Calculated properties

Formula	Case	Theory	Remark	Result
Sr-site-substituted SrTiO3 in the perovskite structure (4 Ca per 8 f.u.)	one quasi-random cell, (001) film clamped to the lattice of SrVO3, space group Pm, pseudocubic axes a ≤ b	PBEsol	not checked against measurements; the perovskite cell's tilts and polarity may come from its cation order; for one orientation of the dopants; omits the quantum motion that keeps real SrTiO3 non-polar; includes local shifts around the defects	average polar displacement of Ti along a 0.000 angstrom; average polar shift of Ti in the b direction 0.009 angstrom; mean polar off-centring of titanium along the c axis 0.128 angstrom
polar orthorhombic (Pca21) Hf0.5Zr0.5O2 with Sb on 18.8% of the cation sites and compensating vacancies on 4.69% of the O sites	stress-free, one quasi-random Hf13Zr13Sb6O61 cell	LDA	not checked against measurements	calculated band gap (counting any defect levels) 2.29 eV
clean α-Al2O3(0001) surface	C atom (bonded to 3 H and N; one of 4 alike) of intact adsorbed Zr(NEtMe)4, surface coverage 0.73 nm⁻²	PBEsol ΔSCF on r2SCAN+rVV10 geometries	its lab check passed, but had no case like this	C 1s binding energy (referenced to the vacuum level of the adsorbate-free surface, calibrated to one measured line) 290.46 eV
interstitial H2 molecule in a-InZnO with In:Zn = 1:3	mean over positions adjacent to cavities, electron chemical potential at the CBM, measured from H2 gas	HSE06	a learned potential made the glass; not checked against measurements	formation energy of intact H2 in charge state 0 0.45 eV
gaseous TaOF	name: fluorooxotantalum	ωB97M-V without VV10//ωB97X-D3(BJ)	spin-contaminated	electric dipole moment 2.96 D
Ti substituting for Sc at the Σ11 (113)[1-10] symmetric tilt grain boundary in L12 Al3Sc	one solute atom per 1.11 nm²	RPBE	not checked against measurements	Rice-Wang change in work of separation per solute atom, solute at its most stable site on either fracture surface (negative if embrittling) 0.04 eV
Mo(110) (clean surface)	reaction [C3H5O]* + MoCl5 → Cl* + [C3H5O]MoCl4* at a full inhibitor layer of acetone (bound by acetone → C3H5O* + ½ H2; 4.6 per nm²), simulation cell cross-section 1.54 nm²	r2SCAN+rVV10	not checked against measurements	reaction energy from the separated reactants to the adsorbed products -2.09 eV
m-HfO2 (110) slab in vacuum (P21/c, 8 cation layers)	1 HF adsorbed on each surface per 38 Å² cell	r2SCAN on r2SCAN+rVV10 geometries	not checked against measurements; sensitive to the arrangement of H	unsigned vacuum potential jump ΔV_vac between opposite faces 0.00 eV